Simulation summary

We ran PET-MAD-S 1.6 (machine-learned potential) on RbIF₆ (#166) and found that its formation energy per atom is -2.02 eV/atom.
When MgHg3SeTe3 (P3m1) is calculated with r²SCAN, the B0 is 41 GPa.
We ran HSE06 on CdI2-type FeBr2 (P-3m1) (spins parallel) (remark: doubtful: the run may have ended in a false, metastable or unconverged electronic or spin state) and found that its theoretical band gap is 0.00 eV.
We ran HSEsol+SOC on TiNbSb (#107) and found that its theoretical band gap is 0.00 eV.
When GaSbO4 (Pnc2) is calculated with r²SCAN, the calculated density is 6.662 g/cm3, the mean nearest-neighbour distance is 1.962 Å, the a is 5.002 Å, the unit cell dimension b is 4.554 Å, the unit-cell parameter c is 5.591 Å and the mean bond length between the Sb site and its 6 nearest neighbours is 1.986 Å. As measured, GaSbO4 (tetragonal, P42/mnm) has a density of 6.57 g/cm³.
We ran PET-OMat-S (machine-learned potential) on CoPt (Pmma) (at 20 GPa) and found that its B0 is 431 GPa.
We ran LDA on Pb₄GeSe₃Te₂ (#166) (using the Pb₄SnSe₃Te₂ cell parameters) and found that its electron band mass is 0.12 m_0.
We ran r²SCAN on Ca₂AgBiSe₄ (#10) (remark: doubtful) and found that its electron band mass is 0.27 m_0.
We ran AM05 on YAgTe₂ (#164) and found that its elastic constant C33 is 94.32 GPa, its elastic constant C44 is 21.91 GPa, its Poisson's ratio (Voigt–Reuss–Hill average) is 0.323, its polycrystalline longitudinal elastic wave velocity vl is 3.567 km s⁻¹, its shear sound speed (polycrystalline) is 1.824 km s⁻¹ and its elastic Debye temperature θD is 201.7 K.
We ran r2SCAN50 on HfZrSeO₅ (#6) and found that its theoretical band gap is 4.58 eV.
We ran HSE06 on ordered In₀.₆Al₀.₄As₀.₂Sb₀.₈ (#5) and found that its theoretical band gap is 0.95 eV.
We ran r²SCAN on La₆GePb₂ (#38) and found that its formation energy per atom is -0.68 eV/atom.
When TlNiAlF₆ (#149) is calculated with HSE06, the theoretical band gap is 5.78 eV.
When Rb₆H₄ClF (#12) is calculated with GGA-PBEsol (remark: without LO-TO splitting), the top zone-centre optical mode is 714 cm⁻¹.
When CuGeSiP₃ (#8) is calculated with r²SCAN, the volume is 18.5 Å3/atom.
When montroydite (HgO) (-1.6% strain applied along the [010] axis) is calculated with DD-r2SCANH, the theoretical band gap is 2.33 eV. When unstrained HgO (Pnma) is measured, the band gap is 2.19 eV (photoconductivity).